When Ag₂CdGeTe₃Se (space group Cm, No. 8) is calculated with r²SCAN+rVV10, the ρ is 5.95 g/cc, the formation energy with respect to competing phases is 27 meV/atom and the E_coh is 2.95 eV/atom.

We ran r2SCAN on Ti3TcZn2 (space group P4/mmm) and found that its ρ is 6.73 g/cc, its formation energy with respect to competing phases is 5 meV/atom and its DOS(E_F) is 0.51 per eV per atom.

When eta-TiNi3 (space group P63/mmc) is calculated with r2SCAN, the ρ is 8.17 g/cc, the formation energy with respect to competing phases is -98 meV/atom, the E_coh is 5.13 eV/atom and the DOS(E_F) is 0.17 per eV per atom.

We ran r2SCAN on Ti₃C₂Sb (space group P6₃/mmc, No. 194) and found that its ρ is 6.04 g/cc, its formation energy with respect to competing phases is -9 meV/atom, its E_coh is 6.15 eV/atom and its DOS(E_F) is 0.40 per eV per atom.

We ran r2SCAN on HfNbC₂ (space group R3m, No. 160) and found that its ρ is 10.11 g/cc, its formation energy with respect to competing phases is 270 meV/atom, its E_coh is 7.63 eV/atom and its DOS(E_F) is 0.51 per eV per atom.

When Gd₃Ni₆Ga₂ (space group Im3̄m, No. 229) is calculated with r2SCAN, the ρ is 9.13 g/cc, the formation energy with respect to competing phases is -11 meV/atom, the E_coh is 4.63 eV/atom and the DOS(E_F) is 0.37 per eV per atom.

We ran r2SCAN on ZrTaBe4 (space group P6/mmm) and found that its ρ is 6.83 g/cc, its formation energy with respect to competing phases is 18 meV/atom, its E_coh is 5.03 eV/atom and its DOS(E_F) is 0.33 per eV per atom.

When LiBa₁₅Zr₁₀O₃₅ (space group I4̄, No. 82) (without spin polarization) is calculated with r2SCAN, the ρ is 6.07 g/cc, the E_coh is 6.47 eV/atom and the DOS(E_F) is 0.078 per eV per atom.

We ran r²SCAN+rVV10 on Y₄Al₂O (space group I4/mmm, No. 139) and found that its ρ is 4.22 g/cc, its formation energy with respect to competing phases is 78 meV/atom, its E_coh is 5.10 eV/atom and its DOS(E_F) is 0.35 per eV per atom.

We ran r2SCAN on Hf₅Ga₃ (space group P6₃/mcm, No. 193) and found that its ρ is 11.74 g/cc, its formation energy with respect to competing phases is -13 meV/atom, its E_coh is 5.55 eV/atom and its DOS(E_F) is 0.66 per eV per atom.

When ZnInGeAs₃ (space group Cm, No. 8) is calculated with r²SCAN+rVV10, the ρ is 5.47 g/cc, the formation energy with respect to competing phases is 26 meV/atom and the E_coh is 3.17 eV/atom.

When Ag₂BeSiTe₄ (space group I4̄, No. 82) is calculated with r2SCAN, the ρ is 5.64 g/cc, the formation energy with respect to competing phases is -1 meV/atom and the E_coh is 3.11 eV/atom.

When skutterudite rhodium triantimonide is calculated with r²SCAN+rVV10, the ρ is 7.77 g/cc, the formation energy with respect to competing phases is -53 meV/atom, the E_coh is 3.96 eV/atom and the DOS(E_F) is 0.00 per eV per atom. Experimentally, RhSb3 (Im-3) has a density of 7.9 g/cm³ (skutterudite, 298 K, X-ray density).

We ran r2SCAN on CaZn (space group Cmcm, No. 63) and found that its ρ is 3.36 g/cc, its formation energy with respect to competing phases is -4 meV/atom, its E_coh is 2.03 eV/atom and its DOS(E_F) is 0.75 per eV per atom. In the lab, it shows a density of 3.23 g/cm³ (CrB type, X-ray density, X-ray diffraction).

When Ce₂SnO₂ (space group I4/mmm, No. 139) is calculated with r2SCAN, the ρ is 6.66 g/cc, the formation energy with respect to competing phases is -56 meV/atom, the E_coh is 6.12 eV/atom and the DOS(E_F) is 0.46 per eV per atom.

When La3AlC3 (space group Pnma) is calculated with r2SCAN, the ρ is 6.13 g/cc, the formation energy with respect to competing phases is 187 meV/atom, the E_coh is 5.65 eV/atom and the DOS(E_F) is 0.07 per eV per atom.

When MgGa₂SnN₄ (space group Pc, No. 7) is calculated with r²SCAN+rVV10, the ρ is 5.63 g/cc, the formation energy with respect to competing phases is 14 meV/atom and the E_coh is 4.44 eV/atom.

When In₂Ta₂NbS₆ (space group P6̄2m, No. 189) is calculated with r²SCAN+rVV10, the ρ is 6.33 g/cc, the formation energy with respect to competing phases is 18 meV/atom, the E_coh is 5.38 eV/atom and the DOS(E_F) is 0.25 per eV per atom.

We ran r2SCAN on Ba₄Sn₁₁NbO₁₆ (space group Pm, No. 6) and found that its ρ is 5.87 g/cc, its formation energy with respect to competing phases is 168 meV/atom and its E_coh is 4.84 eV/atom.

We ran r2SCAN on Li₂FeGaO₄ (space group P2/m, No. 10) and found that its ρ is 4.72 g/cc, its formation energy with respect to competing phases is 45 meV/atom and its E_coh is 4.75 eV/atom.

When Nb3Mo (space group Fm-3m) is calculated with r2SCAN, the ρ is 9.00 g/cc, the formation energy with respect to competing phases is 19 meV/atom, the E_coh is 6.26 eV/atom and the DOS(E_F) is 1.08 per eV per atom.

We ran r2SCAN on LaPt₃Zn₂ (space group P6/mmm, No. 191) and found that its ρ is 13.17 g/cc, its formation energy with respect to competing phases is -33 meV/atom, its E_coh is 4.91 eV/atom and its DOS(E_F) is 0.39 per eV per atom.

We ran r2SCAN on Ti₃Ni₄Zn (space group R3̄m, No. 166) and found that its ρ is 7.13 g/cc, its formation energy with respect to competing phases is 30 meV/atom, its E_coh is 4.65 eV/atom and its DOS(E_F) is 0.81 per eV per atom.

When PdIn31Te16Se32 (space group P1) is calculated with r²SCAN+rVV10, the ρ is 5.08 g/cc, the formation energy with respect to competing phases is 40 meV/atom and the E_coh is 3.21 eV/atom.

We ran r²SCAN+rVV10 on Ti₄SnSe₈ (space group R3̄m, No. 166) and found that its ρ is 5.04 g/cc, its formation energy with respect to competing phases is 42 meV/atom, its E_coh is 4.61 eV/atom and its DOS(E_F) is 0.50 per eV per atom.

When Th₂CN (space group R3̄m, No. 166) is calculated with r2SCAN, the ρ is 11.05 g/cc, the formation energy with respect to competing phases is -3 meV/atom, the E_coh is 7.16 eV/atom and the DOS(E_F) is 0.31 per eV per atom.

We ran r2SCAN on Cs₃NaAu₃ (space group C2/m, No. 12) and found that its ρ is 6.30 g/cc, its formation energy with respect to competing phases is 12 meV/atom, its E_coh is 2.23 eV/atom and its DOS(E_F) is 0.36 per eV per atom.

We ran r2SCAN on Ti2InN (space group P63/mmc) and found that its ρ is 6.52 g/cc, its formation energy with respect to competing phases is -52 meV/atom, its E_coh is 5.34 eV/atom and its DOS(E_F) is 0.55 per eV per atom. As measured, it has a density of 6.54 g/cm³ (hexagonal, X-ray density).

We ran r2SCAN on LiCuIn₂Se₄ (space group I4̄, No. 82) and found that its ρ is 5.05 g/cc, its formation energy with respect to competing phases is 4 meV/atom and its E_coh is 3.35 eV/atom.

When Rb₈Li₈Mg₇VO₁₆ (space group P1, No. 1) is calculated with r2SCAN, the ρ is 3.50 g/cc, the formation energy with respect to competing phases is 133 meV/atom and the E_coh is 4.07 eV/atom.

We ran r2SCAN on ordered CuBTe₁.₅Se₀.₅ (space group C2, No. 5) and found that its ρ is 6.21 g/cc, its formation energy with respect to competing phases is 172 meV/atom and its E_coh is 3.64 eV/atom.

When MgAl₂GeN₄ (space group I4̄2m, No. 121) is calculated with r2SCAN, the ρ is 3.89 g/cc, the formation energy with respect to competing phases is 37 meV/atom and the E_coh is 5.13 eV/atom.